Simulation summary

Within HSE06 on r²SCAN geometries, an In atom (neighbours O at 2.07, 2.13, 2.15, 2.16 and 2.21 Å; nearest metal Ga at 3.18 Å; 4.75 Å from the defect) at an O vacancy (charge +1; the missing O was bonded to 2 Ga and 1 Zn; nearest metals Ga at 1.8 Å, Ga at 1.8 Å, Zn at 2.1 Å, Zn at 2.9 Å and Zn at 3.6 Å) in amorphous InGaZnO4 of low density (5.24 g/cm³) (remark: not checked against measurements; a learned potential made the glass; the structure isn't a minimum in HSE06; this method's Ga and In couplings were 30 to 70% too small in two measured radicals; the isotropic part lacks core polarization; this form is never the stable one in HSE06) is found to have an isotropic hyperfine interaction with the indium-115 nucleus of 56.6 MHz, a ¹¹⁵In HFCC (smallest-magnitude principal component) of 55.5 MHz, an A$_{mid}$(¹¹⁵In) (hyperfine principal value of intermediate magnitude) of 55.6 MHz and a largest-magnitude principal value of the ¹¹⁵In hyperfine tensor of 58.7 MHz.